Calculated properties

Q: What does M06-2X give for MgCdHgSe3 [Cm]?
A: The theoretical smallest valence-to-conduction band gap at the same k-point is 3.805 eV.

Task: estimate the r²SCAN result for Hf3SiC [Cmcm].
Answer: atomic volume 16 A^3/atom

Task: estimate the LDA result for hexagonal Cd5Zn [P-6m2, no. 187].
Answer: DOS near EF (about ±0.2 eV) 0.212 states/eV per atom

Task: estimate the PBEsol result for PdCuZn2 [P4/mmm].
Answer: DOS near EF (about ±0.2 eV) 0.350 states/eV per atom and mean Fermi speed 8.537 10⁵ m/s

Q: What does HSE06+D3(BJ) give for Ba2CuZn [R3m]?
A: The atomic volume is 35 A^3/atom.

Q: What does r²SCAN give for tetragonal Ti4Fe [I4/m, no. 87] (at 6 GPa)?
A: The lowest zone-centre optic mode frequency (negative when imaginary) is 92.50 1/cm.

Task: estimate the r²SCAN result for triclinic Mg2SiGeP3Bi [P1, no. 1].
Answer: enthalpy of formation -0.3 eV per atom

Task: estimate the GFN1-xTB (tight binding) result for orthorhombic Nb11Os [Immm, no. 71] (remark: without LO-TO splitting).
Answer: top zone-centre optical mode 196 1/cm

Task: estimate the WC result for orthorhombic VPd2Au [Fmmm, no. 69] (remark: doubtful: it includes the strain energy of another functional's geometry).
Answer: enthalpy of formation -0.2 eV per atom

Task: estimate the AK13 result for CuAu-type CuInSe2 (+3% biaxial strain parallel to (001), zero out-of-plane strain).
Answer: theoretical smallest valence-to-conduction band gap at the same k-point 0.279 eV
Experimentally, unstrained CuInSe2 (chalcopyrite, I-42d) has a band gap of 1.0 eV (direct).

Task: estimate the PET-OMAD-S+D3(BJ) (machine-learned potential) result for tetragonal Ba2GeSiN4 [I-4, no. 82].
Answer: lowest zone-centre optic mode frequency (negative when imaginary) 106.3 1/cm

Q: What does PBEsol give for orthorhombic KLaSn2O6 [Imm2, no. 44]?
A: The enthalpy of formation is -2.2 eV per atom.